Computed values

Crystal, Symmetry, System, measured, Method, Remark, Result
2H-ScCuO2, P63/mmc, -, -, DFT-r2SCAN, doubtful, reciprocal of the direction-averaged inverse hole effective mass 1.916 m0
AgLaPbSe3, "P2_1/m, monoclinic", -, -, PET-MAD-S 1.6 (machine-learned potential), -, ΔHf -1.2 eV/atom
Co2V3, "C2/c, monoclinic", -, -, DFT-r2SCAN, -, DOS near EF (about ±0.2 eV) 1.142 states/eV per atom
Ag2HfSe3, Cmc21, -, -, DFT-HSE06, -, calculated energy band gap 1.5 eV
Al3B5N8, "P-6m2, hexagonal", at 6 GPa, -, r2SCAN+D3(BJ), -, unit-cell parameter a 2.737 angstrom; lattice constant c 24.40 angstrom; volumetric mass density 2.591 g cm⁻³; average distance from each atom to its closest neighbor 1.594 angstrom; shortest B nearest-neighbour distance 1.580 angstrom; longest B bond length in the first coordination shell 1.580 angstrom
Cu2YO4, "I4_1/a, tetragonal", +1.5% biaxial strain in the (001) plane, -, DFT-PBEsol, -, V/N 11 Å3/atom
Ga2Co2Ir2FeMn, "P-4m2, tetragonal", -, -, BEEF-vdW, -, total magnetic moment per atom 1.1 μB/atom
15R-ZnS, -, +4.5% biaxial strain in the (0001) plane, "unstrained ZnS (sphalerite, F-43m): band gap = 3.6 eV (at Γ)", TPSS, -, calculated smallest valence-to-conduction band gap at the same k-point 1.930 eV